DFT results

Crystal	System	Functional	Remark	Wave number (harmonic) [cm⁻¹]
OH-terminated α-cristobalite SiO₂(101) with 4.9 single Si-OH groups per nm²	gain peak (mostly the bend of OH bonded to Hf and Si) in the infrared difference spectrum (after less before, reacting groups only, field normal to the surface, 20 cm-1 line width) of the step O-HfCl3* + HCOOH → O-HfCl2(O2CH)* + HCl (earlier: HfCl4 binds at O-H and loses Cl as HCl), cell area 1.6 nm²	r²SCAN+rVV10	such values missed their lab check in r2SCAN+rVV10; the product may have lower forms	1117